First-principles data

crystal	case	theory	remark	result
freestanding Hf₀.₅Zr₀.₅O₂ membrane with (110) faces and 8 cation layers, derived from the monoclinic P21/c polymorph	alternating Hf and Zr planes, 1 O replaced by NH per 38 Å² cell on each surface	r2SCAN+rVV10	not checked against measurements; sensitive to the arrangement of H	spacing between cation layers 1 and 2 (counted from the face with the higher vacuum level) 1.284 Å; spacing between cation layers 2 and 3 (counted from the face with the higher vacuum level) 2.250 Å; spacing between cation layers 3 and 4 (counted from the face with the higher vacuum level) 1.442 Å; spacing between cation layers 4 and 5 (counted from the face with the higher vacuum level) 2.168 Å; spacing between cation layers 5 and 6 (counted from the face with the higher vacuum level) 1.440 Å; spacing between cation layers 6 and 7 (counted from the face with the higher vacuum level) 2.250 Å
a free-standing (100) film of 6 cation layers cut from antipolar orthorhombic (Pbca) ZrO2	indexed on a 10.1 × 5.3 × 5.1 Å cell, with 1 H2O taken up on each face per 27 Å² cell	r2SCAN+rVV10	not checked against measurements	spacing between cation layers 1 and 2 (counted from the surface, mean of both faces) 2.318 Å; spacing between cation layers 2 and 3 (counted from the surface, mean of both faces) 2.711 Å; spacing between cation layers 3 and 4 (counted from the surface, mean of both faces) 2.321 Å
free-standing (100) slab of antipolar orthorhombic (Pbca) HfO₂ with 6 cation layers	Miller indices referred to a 10.0 × 5.2 × 5.0 Å cell, under +1.5% biaxial strain, clean surfaces	r2SCAN+rVV10	not checked against measurements; it may have no barrier to the lower form; only metastable	spacing between cation layers 1 and 2 (counted from the surface, mean of both faces) 2.204 Å; spacing between cation layers 2 and 3 (counted from the surface, mean of both faces) 2.671 Å; spacing between cation layers 3 and 4 (counted from the surface, mean of both faces) 2.254 Å